Simulation summary

Q: What does r2SCAN ΔSCF on r2SCAN+rVV10 geometries give for a Co atom (in C11H10Co2O5; bonded to 5 C, and to 2 Co of the surface) of the adsorbed product of the step CCTBA → CO* + C11H10Co2O5* (CCTBA dissociates at its Co-C bond) on clean Co(0001) (adsorbed at a surface density of 1.19 × 10¹⁴ per cm²) (remark: its lab check passed, but had no case like this; its calibration, in a metal, may not carry over; the product may have lower forms; less sure for a transition metal in a compound)?
A: The Co 2p3/2 binding energy (referenced to the Fermi level, calibrated to one measured line) is 779.08 eV.

Task: estimate the PBEsol ΔSCF on r2SCAN+rVV10 geometries result for a Co atom (bonded to 3 C and N, and to 2 Ir of the surface) of intact adsorbed Co(CO)3(NO) on (111) surface of iridium with 25% of its fcc hollows occupied by oxygen in a 2×2 superstructure (adsorbed at a surface density of 0.98 × 10¹⁴ per cm²) (remark: its lab check passed, but had no case like this; partly dissociated, with a bond stretched by over 18%; its calibration, in a metal, may not carry over; at best metastable, as a reacted form is lower; less sure for a transition metal in a compound).
Answer: Co 2p3/2 binding energy (referenced to the Fermi level, calibrated to one measured line) 779.48 eV